When the reaction Co(iPr-dad)2(g) + 2 SiH3CH3(g) → CoSi2(s) + 2 CH3CCH(g) + 4 C2H4(g) + 4 HCN(g) + 8 H2(g) (iPr-dad: 1,4-diisopropyl-1,4-diazabutadiene) is calculated with r2SCAN+rVV10//rev-vdW-DF2 (remark: this method missed its lab check, putting depositions too far uphill), the E_elec(products) − E_elec(reactants) is 15.43 eV, the free energy of reaction, ΔG_r, at 200 °C and a partial pressure of 1 bar for each gas is 3.09 eV, the free energy of reaction, ΔG_r, at 300 °C and a partial pressure of 1 bar for each gas is 0.92 eV and the free energy of reaction, ΔG_r, at 400 °C and a partial pressure of 1 bar for each gas is -1.25 eV.
When randomly placed P atoms on Al sites in cubic nickel monoaluminide (NiAl) (No. 221) (defect-to-lattice-site ratio 11.8:100, corresponding to 24% of the aluminum positions) is calculated with r2SCAN on PBEsol geometries (remark: many defects may have changed form on relaxing; not fully relaxed), the approximate percentage of the projected density of states at E_F on Ni atoms is 86 %, the approximate percentage of the projected density of states at E_F on Al atoms is 7 % and the approximate percentage of the projected density of states at E_F on P atoms is 6 %.
We ran PBEsol on (Li, Ta)-codoped w-GaN with Li on 4.17% and Ta on 4.17% of cation sites (0 GPa, Ga₄₄Li₂Ta₂N₄₈ quasirandom supercell, single configuration, one polar domain) (remark: not checked against measurements) and found that its piezoelectric constant e33 is 0.84 C m⁻², its piezoelectric constant e31 is -0.41 C m⁻², its piezoelectric constant e15 is -0.27 C m⁻² and its e31,f is -0.64 C m⁻².
We ran RPBE on rescaled r2SCAN geometries on a free-standing 0.48 nm diameter [110] nanowire of tetragonal Al₃Hf (No. 139) (Al3Ti-type (D022), 6 atoms per axial period, composition Al₄Hf₂) (remark: partly reconstructed from the ideal cut) and found that its maximum atomic magnetic moment is 0.37 Bohr magnetons, its algebraically smallest magnetic moment on any atom (largest moment defined as positive) is -0.01 Bohr magnetons and its sum of local magnetic moments per 6-atom cell is 0.78 Bohr magnetons.
When the reaction HCOOH* → HCO* + OH* on Mo(321) precovered with 2.7 CH2CHCH2 per nm² (1.11 nm² cell) is calculated with harmonic transition-state theory on rev-vdW-DF2 (remark: this method missed its lab check on clean surfaces' barriers; any barrier to entering the layer is left out), the decadic logarithm of the reactive sticking coefficient at 300 °C in the absence of blocking by the layer is 0.0.
We ran r²SCAN on the Agᵢ defect in cubic ruthenium monosilicide (RuSi) (No. 221) (remark: not checked against measurements; it pushes an atom of Si off its site) and found that its solution energy of Ag relative to bulk Ag is 8.27 eV.
When a single Hf adatom at an A step (with a square microfacet) of Os(0001) is calculated with transition-state theory on PBEsol with r2SCAN+rVV10's prefactor (remark: the same calculation in r2SCAN+rVV10 missed its lab check on barriers), the step-edge diffusion hop rate per path along the lower side of the step at 25 °C is 0.047 s⁻¹, the step-edge diffusion hop rate per path along the lower side of the step at 100 °C is 27 s⁻¹, the step-edge diffusion hop rate per path along the lower side of the step at 250 °C is 38000 s⁻¹ and the step-edge diffusion hop rate per path along the lower side of the step at 400 °C is 2.1e+06 s⁻¹.
We ran HSE06 on r2SCAN geometries on a Zn atom (bonded to 4 O; 3.52 Å from the defect) at an O vacancy with one H 2.2 Å away (charge -1; as H on metal; the missing O was bonded to 2 In and 1 Zn; the metals nearest to the vacant site are Zn at 1.7 Å, In at 1.7 Å, In at 1.9 Å, Zn at 3.1 Å and Zn at 3.5 Å) in a-InZnO (In:Zn = 1:1) (remark: such values missed their lab check; a learned potential made the glass; it may ionize in a larger cell; metals trap two of the electrons, and in HSE06 such forms are almost never as stable as charge +1) and found that its ⁶⁷Zn C_Q is 44.4 MHz.
We ran r2SCAN+rVV10 on a parallel-plate capacitor of wurtzite-type Zn₀.₆₇Mg₀.₃₃O(0001) with both Au(111) plates grounded (8-cation-layer monodomain film, minority cations ordered in zigzag chains, sharp interfaces, fcc Au electrodes strained to the film lattice, layer index increasing in the direction of the polarization) (remark: not checked against measurements; an electrode reconstructed) and found that its out-of-plane polar off-centering of cations relative to anions in cation plane 7 is 0.59 Å and its out-of-plane polar off-centering of cations relative to anions in cation plane 8 is 0.65 Å.
We ran transition-state theory with Eckart tunneling on ωB97M-V//ωB97X-D3(BJ) on InClI₂ + HI → InI₃ + HCl (gas-phase protonolysis) (remark: this method missed its lab check on rates; overstated, as the saddle lies below the reactants) and found that its high-pressure-limit log₁₀(reaction efficiency per collision) at 100 °C is -3.5, its high-pressure-limit log₁₀(reaction efficiency per collision) at 200 °C is -3.7, its high-pressure-limit log₁₀(reaction efficiency per collision) at 300 °C is -3.7 and its high-pressure-limit log₁₀(reaction efficiency per collision) at 400 °C is -3.8.
We ran r²SCAN on Nb on Si's site at the C core of the 30° Shockley partial in cubic carborundum (SiC) (No. 216) (Burgers vector 1/6⟨112⟩, line along ⟨110⟩, glide plane (111), core structure: glide set, with its core atoms paired along the line, one defect per 12.3 Å of line) (remark: this method missed its lab check in Si) and found that its E_b to the dislocation (E_b > 0 attractive), E_F − E_VBM = 0.49 eV is 0.94 eV and its E_b to the dislocation (E_b > 0 attractive), E_F − E_VBM = 1.72 eV is 1.87 eV.
When Cd diffusion by exchange with a vacancy in trigonal Ni₂Al₃ (No. 164) (begun from Cd on an Ni site and an Ni vacancy, lowest pair configuration with Cd relocated to an Al site) is calculated with r²SCAN (remark: not checked against measurements; an upper bound; activation energies built on it missed their lab check), the migration energy in the (001) plane is 2.55 eV, the upper bound on the migration barrier for three-dimensional diffusion is 3.01 eV and the E_saddle,max (solute hops) − E_min (solute–vacancy pair) is 2.02 eV.
We ran harmonic transition-state theory on rev-vdW-DF2 on the splitting of surface-bound HCOOH into surface-bound CHOH and one oxygen adatom on iridium (111) precovered with methylcyclopentadienyl at an areal density of 1.9 nm⁻² (simulation cell of 1.61 nm² in the surface plane) (remark: this method missed its lab check on clean surfaces' barriers; any barrier to entering the layer is left out) and found that its decadic logarithm of the reactive sticking coefficient at 300 °C in the absence of blocking by the layer is -5.8.
When interstitial C at the coincidence interface of C54 TiSi2(001) with Si-terminated 3C-SiC(111) (0.59 nm² per solute atom, 3:7 coincidence of surface unit cells, 10.7° in-plane rotation, strain in SiC of 1.6% and 1%, a-axis shortest and c-axis longest) is calculated with r²SCAN (remark: not checked against measurements; an idealized interface, with no sites tried inside the SiC; on the faces it's nearly two separate defects), the interstitial-solute segregation energy to the TiSi₂ fracture surface from bulk TiSi₂ (negative for favorable segregation) is -2.22 eV.
When a short-circuited TiN(111)/ZrO₂(001)/TiN(111) capacitor with a polar Pca2_1 film and N-terminated electrodes (film thickness 8 cation planes, misfit strain taken up by rock-salt TiN, sharp interfaces, no domain walls, P measured from cubic fluorite) is calculated with r2SCAN+rVV10 (remark: this method missed its lab check; an electrode reconstructed; includes any change in the interface's bonding), the n-type SBH difference between polarization states (away from minus toward the electrode) is -1.59 eV and the λ_eff is -0.093 Å.
We ran ωB97M-V//r2SCAN+rVV10 on W(CO)₆/Si₀.₅Ge₀.₅(100)-p(2×2), bare surface, buckled dimers (intact molecule, surface coverage 0.82 nm^-2) (remark: the same calculation in r2SCAN+rVV10 missed its lab check; one random arrangement of the alloy) and found that its E_ads (negative for stable adsorption) is -0.63 eV.
We ran RPBE on r2SCAN+rVV10 geometries on a shorted thin-film capacitor of wurtzite-structured Al₀.₈₆B₀.₁₄N(0001) with Ta-terminated TaN(111) as top and bottom electrodes (monodomain film with 8 cation planes, chemically ordered with the minority cation in zigzag chains, lattice mismatch taken up by straining the rocksalt TaN) (remark: the same calculation in HSE06 missed its lab check; an interface reacted) and found that its n-type Schottky barrier with polarisation pointing away from the interface is 1.85 eV, its n-type Schottky barrier with polarisation pointing towards the interface is 1.95 eV, its hole Schottky barrier height with polarization pointing away from the interface is 2.68 eV and its hole Schottky barrier height with polarization pointing toward the interface is 2.58 eV.
When the V_{Al}-Cᵢ associate in tetragonal zirconium trialuminide (Al₃Zr) (No. 139) (vacancy on the 4d Al site, in a hole beside the vacant site, D023 structure) is calculated with r²SCAN (remark: not checked against measurements), the E_f − E_f,min for C sites, Al-rich limit bounded by zero native defect formation energy is 2.15 eV, the E_f − E_f,min for C sites, Zr-rich limit bounded by zero native defect formation energy is 1.12 eV and the ΔE_f relative to the most stable C site (midpoint chemical potentials) is 1.59 eV.
We ran r²SCAN on a vacancy of Ca in CaF2 (Fm-3m) (net spin 0 μB at charge 0 and 1 μB at charge -1) and found that its configuration coordinate displacement ΔQ for the 0/-1 transition is 6.93 amu^½ Å and its maximum atomic displacement between charge states 0 and -1 is 1.17 Å.
When the P_{Ge}-Al_{Ge} associate in quartz-type germanium oxide (charge 0, C1 symmetry, local vibrational mode: the 5th highest of 12, in a phonon gap) is calculated with r²SCAN, the kinetic energy fraction of the mode localized on a Ge atom near the defect is 0.02 and the angle of the mode eigenvector to the crystallographic c axis at the defect's phosphorus atom is 88 degrees.
We ran r2SCAN ΔSCF on an O atom (neighbours Zn at 1.91 Å (which has 4 O), Zn at 1.94 Å (3 O), Zn at 2.00 Å (3 O), In at 2.16 Å (5 O); 2.59 Å from the defect) at an O vacancy holding one H (charge +1; as H on metal; the missing O was bonded to 1 In and 3 Zn; nearest metals Zn at 2.0 Å, Zn at 2.1 Å, In at 2.4 Å, Zn at 2.8 Å and Zn at 3.4 Å) in a-InZnO (In:Zn = 1:3) (remark: not checked against measurements; a learned potential made the glass; without the cell's charged background, about 0.2 eV higher per unit of positive charge) and found that its ΔE_B(O 1s) with respect to the pristine-film O average is 0.31 eV.
We ran HSE06 on the Ga_{Ge} defect in triclinic ordered GeSe₀.₇₅S₀.₂₅ (No. 2) (ordered alloy, Wyckoff position 2i, coordination 1 S + 2 Se, d_avg = 2.53 Å, Δμ = 0 relative to the pure elements) (remark: not checked against measurements) and found that its formation energy (E_F = E_g/2) is -0.21 eV, its favored charge state for the Fermi level at the gap center is -1 e, its formation energy (charge +1, Fermi level at VBM) is -0.43 eV, its formation energy (charge 0, Fermi level at VBM) is 0.02 eV and its formation energy (charge -1, Fermi level at VBM) is 0.53 eV.
When the reaction Al(CH3CH(CH2)CH3)2(Cp)* → Al(CH3CH(CH2)CH3)(Cp)* + CH3CH(CH2)CH3* on Al/Cu-terminated η2-CuAl(001) (axes b < c < a) is calculated with optB88-vdW//rev-vdW-DF2 (remark: the same calculation in rev-vdW-DF2 missed its lab check; an adsorbate's ring lies on the surface, and has nearly left its metal), the energy barrier for the surface reaction from the adsorbed initial state is 0.19 eV.
We ran DD-PBE0 on HSE06 geometries on the V_{Y}-Hf_{Y} associate in cubic yttrium(III) oxide (No. 206) (charge -1, spin 1/2, on the Y site with 6 O at a mean 2.28 Å and the Y site with 6 O at a mean 2.28 Å, about C1 symmetry, nucleus: O with 4 Y at 2.27 to 2.37 Å, 2.76 Å from the atom with the most spin) (remark: this charge is never the stable one) and found that its ¹⁷O isotropic hyperfine coupling constant is -6.17 MHz, its ¹⁷O dipolar hyperfine coupling T (A∥ = a_iso + 2T) is -7.07 MHz, its ¹⁷O quadrupole coupling constant is -0.55 MHz and its spin density integrated over the atom's Voronoi cell is 0.038 electrons.